DFT results

RbTl2ClBr2 in Cm; HSE06; energy of mixing from Tl3ClBr2 and Rb3ClBr2 in the P-3m1 structure: 0.238 meV/atom